Calculated properties

Task: estimate the HSE06+rVV10 on r2SCAN+rVV10 geometries result for Sc single atom + V_S(top) in free-standing 1T-PtS₂ monolayer (remark: the same calculation in r2SCAN+rVV10 missed its lab check; at its deepest site the atom has taken the place of one Pt, which it pushed off; a lower state that displaces an atom of the sheet isn't counted).
Answer: −ΔE_ads at the most stable site, relative to the free atom 5.96 eV and most favourable site energy, adatom on the perfect sheet taken as zero -1.54 eV

Task: estimate the harmonic transition-state theory on RPBE//rev-vdW-DF2 result for H elimination from adsorbed cyclo[CHCHCHCHCHCHCHCH] to cyclo[CCHCHCHCHCHCHCH]* and H* on the η2-CuAl(001) surface terminated by both Al and Cu (axes b < c < a) (remark: a much lower path may exist).
Answer: log10(k_1/s⁻¹), forward step, T = 200 °C -4.2, log10(k_1/s⁻¹), forward step, T = 300 °C -1.1, log10(k_1/s⁻¹), forward step, T = 400 °C 1.1, 300 °C reverse rate constant per site at unit coverages, log10(k/s⁻¹) 3.4 and log10 of the reactive sticking probability at 300 °C -9.4

Q: What does PBE0-D3(BJ)/SMD//B3LYP-D4 give for the aqueous cleavage of the Si-N bond of Si(SiH3)3-NHSiH3 (a cluster model of silicon-rich nitride) by HF with H3O⁺ (with 3 extra water molecules treated explicitly, 1 mol L⁻¹ preassembled etchant, via an associative pathway) (remark: this method missed its lab check; ωB97M-V's Si-N barriers are far below those from measured etch rates)?
A: The maximum Gibbs energy rise from the reactants or any minimum to a later transition state at 25 °C is 24.5 kJ mol⁻¹ and the base-10 logarithm of the per-bond Eyring rate in s⁻¹ at 25 °C and a pre-associated etchant concentration of 1 mol L⁻¹ is 8.5.

Q: What does RPBE on r2SCAN geometries give for interstitially incorporated Sn in amorphous Ni₅₀Zr₅₀ (largest interstitial voids as initial sites, relaxed, arithmetic mean over sites) (remark: not checked against measurements; a learned potential made the glass; some hops end in hardly any well)?
A: The E_sol at the saddle point of the easiest hop, referenced to bulk Sn is 0.73 eV.

Q: What does PBE0-D3(BJ)/SMD//B3LYP-D4 give for the aqueous cleavage of the Si-O bond of Si(OH)3-OHf(OH)3 (a cluster model of a silicate of Hf) by HF2⁻ (3 further explicit waters, etchant at 1 mol/L, associative path) (remark: this method missed its lab check; includes the metal's uptake of water; the metal may hold too few waters; forms with a further bridge, which can be much lower, were left out)?
A: The Gibbs energy change ΔG for forming the prereaction complex from the separated reactants at 25 °C is -48.1 kJ mol⁻¹.

Task: estimate the PBEsol ΔSCF on r2SCAN geometries result for a strontium dopant on a zirconium site next to a vacancy on the oxygen sublattice in monoclinic ZrO₂ (charge -2, on the O site with 3 Zr at 2.05 to 2.16 Å, atom: Sr with 6 O at 2.30 to 2.56 Å, part of the defect) (remark: such values missed their lab check, which had only other elements).
Answer: Sr 3d core-level binding energy shift relative to substitutional Sr on the Zr site in charge state -2 0.16 eV

Task: estimate the HSE result for a hafnium dopant on an aluminum site next to a nitrogen dopant on an oxygen site in alpha-Al₂O₃ (space group R-3c) (charge -1, spin 1/2, about C1 symmetry, nucleus: Hf with 1 N at 2.05 Å and 5 O at 2.06 to 2.21 Å, part of the defect and with the most spin) (remark: hardly checked against measurements for such a metal; the orbital term is left out, and may be large; the isotropic part lacks core polarization).
Answer: principal component of A(¹⁷⁷Hf) with the smallest absolute value -42.2 MHz, principal component of A(¹⁷⁷Hf) with the second-largest magnitude -51.5 MHz and largest-magnitude principal value of the ¹⁷⁷Hf hyperfine tensor -105 MHz

Q: What does binary-encounter-Bethe (BEB) theory on Hartree-Fock orbitals with an ωB97M-V threshold give for gaseous SrH2 (name: strontium dihydride) (remark: this method missed its lab check)?
A: The peak electron-impact total ionization cross section (TICS) is 6.91 Å².

Task: estimate the collision-limit rate theory on PW6B95-D3(BJ)//ωB97X-D3(BJ) result for the gas-phase protolysis Co(acac)2 + (CH3)2NNH2 → Co(CH3N(CH3)NH)(acac) + Hacac (Hacac: acetylacetone (enol), acac: acetylacetonate) (remark: the same calculation in ωB97M-V missed its lab check on rates; no saddle was found, and the real rate may be far lower; a ground state's spin is unsure).
Answer: log10 of the upper-bound bimolecular rate constant in cm³/(molecule·s) at 100 °C (high-pressure limit) -26.6, log10 of the upper-bound bimolecular rate constant in cm³/(molecule·s) at 200 °C (high-pressure limit) -22.7, log10 of the upper-bound bimolecular rate constant in cm³/(molecule·s) at 300 °C (high-pressure limit) -20.1 and log10 of the upper-bound bimolecular rate constant in cm³/(molecule·s) at 400 °C (high-pressure limit) -18.2

Task: estimate the RPBE//rev-vdW-DF2 result for the bond scission of adsorbed Al(CH₃)Cl that gives AlCl* and CH₃* on the Al-terminated (100) surface of NiAl (remark: this method puts whole depositions too far uphill).
Answer: surface reaction energy ΔE, each adsorbate in its own cell -0.60 eV

Task: estimate the r2SCAN+rVV10 with PBEsol's Born charges and ε∞ result for rutile-type TiO₂ with 1 P on the Ti sublattice and 1 N on the O sublattice per 16-formula-unit cell (minimum-energy arrangement among those tried, cell and ions relaxed to zero stress, Cm, a ≤ b along the undistorted rutile axes, single-domain state, fixed cell, 0 K) (remark: this method missed its lab check; the rutile cell is partly reconstructed; the rutile cell can't hold a distortion that may lower it; the cell is polar, so this may be a frozen ferroelectric's response; undoped rutile TiO2 comes out much too soft).
Answer: smallest principal value of the zero-frequency dielectric tensor 59.0, intermediate principal component of the diagonalized static dielectric tensor 82.1 and largest principal component of the total (electronic + ionic) static dielectric tensor 149

Task: estimate the HSE06 on r2SCAN geometries result for a Ga atom (bonded to 4 O; 3.00 Å from the defect) at interstitial H (charge -1; as H on metal; nearest metals Ga at 1.6 Å, Ga at 2.3 Å, Ga at 2.6 Å, Ga at 3.0 Å and Ga at 3.2 Å) in amorphous GaZnO_x (Ga/Zn = 5/1) (remark: such values missed their lab check; a learned potential made the glass; usually not the lowest form at this charge).
Answer: ⁷¹Ga QCC (C_Q) 17.1 MHz

Q: What does LDA on r2SCAN+rVV10 geometries give for a wurtzite Al₀.₆₇Sc₀.₃₃N(0001) capacitor with short-circuited Mo(110) electrodes (8 cation planes thick, ordered alloy with zigzag chains of the rarer cation, bcc Mo strained to fit the film, abrupt single-domain model, with Ta in place of the metal of the electrode's first plane at its top interface, polarized away from the top interface) (remark: not checked against measurements)?
A: The shift of the electron Schottky barrier at the upper interface relative to the unmodified interface is -0.26 eV.

Q: What does r2SCAN+rVV10 give for polar orthorhombic (Pca21) Hf₀.₅Zr₀.₅O₂ with Be on 3.12% of the cation sites and compensating vacancies on 1.56% of the O sites (0% biaxially strained (111) film, disorder represented by a single Zr₁₆Hf₁₅BeO₆₃ SQS, concerted polarization flip via Pbcm as the oxygens pass between cations from one side of their plane to the other)?
A: The average anion displacement relative to the cations is 0.779 Å and the effective charge per anion over the polarization reversal path is -1.95 e.

Q: What does r2SCAN on HSE06 geometries give for a calcium dopant on a gallium site next to interstitial fluorine in α-GaN (charge -1, spin 1/2, about C1 symmetry, nucleus: F with 3 Ga at 2.00 to 2.19 Å, 1 Ca at 2.19 Å and 1 N at 2.25 Å, part of the defect, 2.25 Å from the atom with the most spin)?
A: The net spin within the atom's Voronoi cell is 0.040 electrons.

Task: estimate the LAK on r2SCAN geometries result for a Zn atom (bonded to 4 O at 1.88 to 2.10 Å) (the higher in coupling of 2 such) in amorphous Ga-Zn oxide (Ga:Zn = 1:2) (defect-free, quenched sample 7) (remark: such values missed their lab check; a learned potential made the glass).
Answer: ⁶⁷Zn NMR quadrupolar coupling parameter C_Q 32.0 MHz

Q: What does GGA-PBEsol give for Zn/Au(111) (single adatom, B step, triangular microfacet) (remark: the same calculation in r2SCAN+rVV10 missed its lab check on metal adatoms)?
A: The E_ad at the lower side of the step edge (isolated-atom reference, negative = stable) is -2.029 eV.

Task: estimate the optB88-vdW//rev-vdW-DF2 result for dissociation of adsorbed AlH(CH₃) into adsorbed AlH and CH₃ on the (101) surface of θ-CuAl₂, Al/Cu-terminated (remark: this method puts whole depositions too far uphill).
Answer: surface reaction energy ΔE, each adsorbate in its own cell 0.28 eV

Task: estimate the HSE06-D3(BJ)//r2SCAN+rVV10 result for the reaction La* + 3 Cl* + 2 PF3(g) → La vacancy + LaCl3(PF3)2(g) at a top La atom (originally bonded to 8 Cl) on (10-10) LaCl₃ (1.96 nm^2 surface supercell) (remark: not checked against measurements).
Answer: total reaction energy per atom removed 4.27 eV

Task: estimate the PBEsol ΔSCF on r2SCAN+rVV10 geometries result for a surface Ti atom (bonded to 5 O, and to C of the adsorbate; 0.8 Å below the adsorbate-free surface's top heavy atom) beside intact adsorbed CO on bare anatase TiO2(101) (coverage 0.86 per nm²) (remark: less sure for a transition metal in a compound).
Answer: Ti 2p3/2 core-level shift with respect to the substrate line -0.02 eV

Q: What does optB86b-vdW on r2SCAN geometries give for Li on Ta's site in Ta4N5 (space group I4/m) (remark: not checked against measurements)?
A: The Li impurity formation energy, referenced to bulk Li and bulk Ta is 0.45 eV.

Q: What does harmonic transition-state theory on RPBE//rev-vdW-DF2 give for the reaction SiCl₄* → SiCl₃* + Cl* on Si-terminated NbSi₂(10-12) precovered with 3.9 CH₃O per nm² (cell cross-section 1.53 nm^2) (remark: may be too fast, as any rise to the separated fragments isn't counted; the reactant is unbound in this method, so this means little)?
A: The log10(k_1/s⁻¹), forward step, T = 200 °C is -0.1, the log10(k_1/s⁻¹), forward step, T = 300 °C is 2.1 and the log10(k_1/s⁻¹), forward step, T = 400 °C is 3.6.

Q: What does BEEF-vdW + harmonic transition-state theory on rescaled rev-vdW-DF2 geometries and vibrations give for indiffusion of atomic carbon at the silicon/titanium-terminated Ti₅Si₃(0001) surface (carbon at 2.1 atoms per nm², moving from its lowest energy minimum at depths up to 2.15 Å to its lowest at depths of 2.15 to 4.3 Å) (remark: not checked against measurements)?
A: The common logarithm of the first-order rate constant (s⁻¹) at 200 °C is -25.0, the common logarithm of the first-order rate constant (s⁻¹) at 300 °C is -18.3 and the common logarithm of the first-order rate constant (s⁻¹) at 400 °C is -13.7.

Task: estimate the r2SCAN+rVV10 result for W substituting for Hf at the 180° domain wall on (100) in ferroelectric orthorhombic (Pca2_1) HfO₂ (defect of charge +2 at (0, 0, 0) in paraelectric parent coordinates, one per 51 Å² of wall, tetragonal pattern unreversed, polar layers unshifted, oxygen staying within its cation tetrahedron as the wall advances) (remark: not checked against measurements; depends on the cell's width).
Answer: E_b of the pristine domain wall (same wall area) 0.308 eV

Task: estimate the r²SCAN result for the carbon self-interstitial in cubic diamond (C) (charge -2, Cs symmetry, local vibrational mode: the 2nd highest of 3 found about its light atoms) (remark: the structure may be metastable in r2SCAN).
Answer: fractional contribution to the mode kinetic energy from one C neighbor 1.33 Å from the defect's C 0.54, mode kinetic energy fraction on the defect C 0.15, modal KE fraction (nearby C, higher value of 2) 0.15 and modal KE fraction (nearby C, lower value of 2) 0.13

Task: estimate the r2SCAN-D4/SMD//B3LYP-D4 result for aqueous OH⁻ cleaving the Si-Si bond of Si(NH₂)₃-SiH₃ (silicon-rich nitride, cluster model) (associative pathway, 3 additional explicit waters, etchant concentration 1 mol/L) (remark: this method missed its lab check).
Answer: G_rel of the product complex (25 °C, reference: infinitely separated reactants) -96.5 kJ mol⁻¹

Q: What does optB88-vdW on rev-vdW-DF2 geometries give for an ordered monolayer of the carboxylic acid C5H10O2 (R-COOH → RCOO* + H*, R = butyl, H* on a surface anion) on uncoated RuO₂(110) substrate (surface density 3.4 molecules per nm², 2 in each cell) (remark: not checked against measurements; r2SCAN+rVV10's magnetism here may be an artefact; noisy by about 0.05 eV)?
A: The bare-substrate work function is 5.76 eV.

Task: estimate the r2SCAN+rVV10 result for an unsupported 6-cation-layer slab model of the rutile (P42/mnm) SnO₂ (100) surface (cell: 2×1, cell area: 30 Å², HF uptake: 3 per face per cell) (remark: not checked against measurements).
Answer: surface energy (mean of both faces, relative to the crystal and free HF at 0 K) -0.8 J/m^2, E − E(bulk P42/mnm rutile + free HF) at 0 K -241.2 meV per cation and reaction energy per HF taken up by the bare film (negative if exothermic) -1.546 eV

Q: What does B3LYP-D4/C-PCM with 12 explicit outer waters give for the [Pt(CH₂N₅)₂(H₂O)₂] species in an aqueous medium (square planar, singlet, ligand bound by 2 ring N; ligand, in any protonation state: 5-aminotetrazolate)?
A: The ⟨r(Pt–N_ring)⟩ is 1.988 Å, the average Pt–OH₂ bond length is 2.075 Å, the number of hydrogen bonds donated to outer-sphere water molecules is 4 and the number of hydrogen bonds accepted from outer-sphere water molecules is 6.

Task: estimate the LAK on r2SCAN geometries result for an O atom (bonded to 3 Ga; 3.37 Å from the defect) at interstitial H (charge -1; as H on metal; nearest metals Ga at 1.6 Å, Ga at 2.3 Å, Ga at 3.0 Å, Ga at 3.1 Å and Ga at 3.2 Å) in amorphous Ga2O3 (remark: such values missed their lab check; a learned potential made the glass; usually not the lowest form at this charge).
Answer: oxygen-17 quadrupolar coupling C_Q 3.89 MHz

Q: What does r2SCAN molecular dynamics give for one impact of a neutral 50 eV Xe atom on bare (100) face of Si with tilted dimers in p(2×2) periodicity (incidence: normal, aim offset: 0.1 Å from the highest Si, impact parameters: 0.10 Å (Si, top) and 1.82 Å (Si, 1.4 Å below top), slab: 0 K, frame: max. force on projectile) (remark: the slab is thin for this impact; one trajectory, not a mean)?
A: The projectile position along the inward surface normal, with the highest host atom as zero is -1.42 Å.

Q: What does GGA-PBEsol give for polar orthorhombic (Pca21) Hf0.25Zr0.75O2 with Mg on 6.25% of the cation sites and compensating vacancies on 3.12% of the O sites (stress-free, one quasi-random Zr23Hf7Mg2O62 cell) (remark: not checked against measurements)?
A: The isotropic aggregate bulk modulus, (K_V + K_R)/2 is 200 GPa and the Hill shear modulus, G_H is 91 GPa.